DFT results

GGA-PBEsol gives the (11-20) surface of Nb2C (P-3m1) (7.8 Å film) (remark: doubtful: it includes the strain energy of another functional's geometry) a surface energy of 3.22 J/m2.

PET-OMat-S (machine-learned potential) gives the (100) surface of MoMn (Cmmm) (6.2 Å film) a surface energy of 2.72 J/m2.

GGA-PBEsol predicts that the (110) face of Heusler MnCo2Sb (4.2 Å film) has a surface energy of 1.67 J/m2.

PET-OMat-S (machine-learned potential) predicts that the (100) face of PtNiSi2 (No. 31) (5.2 Å film) has a surface energy of 1.47 J/m2.

GGA-PBEsol predicts that the (010) surface of monoclinic ZrO2 (P21/c) (5.2 Å film) has a surface energy of 2.41 J/m2. As measured, ZrO2 (monoclinic, P21/c) has a mean surface energy of 3.4 J/m² (surface enthalpy, anhydrous surface, averaged over facets, calorimetry on nanoparticles).

GGA-PBE predicts that the (11-20) surface of CdAs2O6 (P-31m) (7.3 Å film) (remark: doubtful: it includes the strain energy of another functional's geometry) has a surface energy of 0.98 J/m2.

DFT-LDA predicts that the (100) face of LaLuO3 (lanthanum lutetium oxide) (No. 62) (8.8 Å film) has a surface energy of 1.31 J/m2.

GGA-PBEsol gives the (001) face of TaNb2C3 (No. 71) (14.3 Å film) (remark: doubtful: it includes the strain energy of another functional's geometry) a surface energy of 3.40 J/m2.

PET-OMAD-S (machine-learned potential) gives the (001) face of Ru3Rh (No. 63) (8.6 Å film) a surface energy of 2.59 J/m2.

GGA-PBEsol gives the (11-20) surface of In2PSb (R3m) (6.5 Å film) a surface energy of 0.51 J/m2.

r2SCAN+D3(BJ) predicts that the (11-20) face of Zn2STe (No. 156) (4.0 Å film) (remark: doubtful: it includes the strain energy of another functional's geometry) has a surface energy of 0.34 J/m2.

SevenNet-l3i5 (machine-learned potential) gives the (010) face of BaAu2PbO4 (No. 12) (9.5 Å film) a surface energy of 0.29 J/m2.

GGA-PBE gives the (110) face of antifluorite sodium telluride (7.8 Å film) a surface energy of 0.27 J/m2.

PET-OMAD-S (machine-learned potential) predicts that the (100) surface of Sc4InN5 (C2/m) (18.4 Å film) has a surface energy of 3.22 J/m2.

PET-OMAD-S+D3(BJ) (machine-learned potential) gives the (010) surface of CdHgZnS3 (Imm2) (7.9 Å film) a surface energy of 0.60 J/m2.

r²SCAN predicts that the (101) surface of BaMn2P2 (I4/mmm) (3.6 Å film) (remark: doubtful: it includes the strain energy of another functional's geometry) has a surface energy of 1.01 J/m2.

GGA-PBE predicts that the (100) face of vanadium dioxide(R) (9.1 Å film) (remark: doubtful: it includes the strain energy of another functional's geometry) has a surface energy of 0.49 J/m2.

GGA-PBE predicts that the (010) face of GeSiO4 (No. 7) (14.1 Å film) (remark: doubtful: it includes the strain energy of another functional's geometry) has a surface energy of 1.36 J/m2.

GGA-PBEsol predicts that the (100) face of SnSiO4 (No. 31) (7.4 Å film) has a surface energy of 1.64 J/m2.

PET-MAD-S 1.6 (machine-learned potential) gives the (100) surface of TaNbN2 (Imm2) (8.8 Å film) a surface energy of 3.38 J/m2.

SevenNet-l3i5 (machine-learned potential) gives the (001) face of MnP-type nickel monosilicide (No. 62) (5.5 Å film) a surface energy of 1.75 J/m2.

GGA-PBEsol gives the (100) face of monoclinic gallium(III) oxide (17.9 Å film) a surface energy of 0.60 J/m2.

revPBE predicts that the (001) face of orthorhombic nickel germanide (11.5 Å film) (remark: doubtful: it includes the strain energy of another functional's geometry) has a surface energy of 1.26 J/m2.

SevenNet-l3i5 (machine-learned potential) predicts that the (11-20) face of Ti2PBr (No. 187) (6.7 Å film) has a surface energy of 0.86 J/m2.

r2SCAN+D3(BJ) gives the (100) surface of BaLi2GeS4 (I-42m) (13.4 Å film) (remark: doubtful: it includes the strain energy of another functional's geometry) a surface energy of 0.63 J/m2.

GGA-PBEsol predicts that the (010) face of MnP-type platinum silicide (9.0 Å film) has a surface energy of 1.71 J/m2.

rVV10 predicts that the (110) surface of Hf2RuNi (Fm-3m) (11.4 Å film) (remark: doubtful: it includes the strain energy of another functional's geometry) has a surface energy of 1.93 J/m2.

GGA-PBEsol predicts that the (001) face of alpha-zinc diphosphide (9.2 Å film) has a surface energy of 0.61 J/m2.

PBEsol+D3(BJ) predicts that the (100) surface of stishovite (SiO2) (P42/mnm) (6.3 Å film) (remark: doubtful: it includes the strain energy of another functional's geometry) has a surface energy of 1.73 J/m2. Experimentally, SiO2 (phase not stated) has a mean surface energy of 0.2577 J/m² (powder, filler surface in air, sum of dispersion and polar components, gravimetric wetting measurement).

GGA-PBEsol predicts that the (10-10) face of Ti2NbAl3 (No. 164) (11.7 Å film) has a surface energy of 2.08 J/m2.

GGA-PBEsol gives the (11-20) face of InGaPSb (No. 156) (8.4 Å film) a surface energy of 0.25 J/m2.

SCAN predicts that the (111) face of LiGa3 (No. 221) (4.6 Å film) (remark: doubtful: it includes the strain energy of another functional's geometry) has a surface energy of 0.57 J/m2.